Simulation summary

Compound, Space group, Functional, Mass per unit volume [g cm⁻³], E_compound − E_competing phases [meV per atom], Cohesive energy [eV atom⁻¹]
Tl2Sb4O9, P3, r2SCAN+rVV10, 6.31, 43, 4.16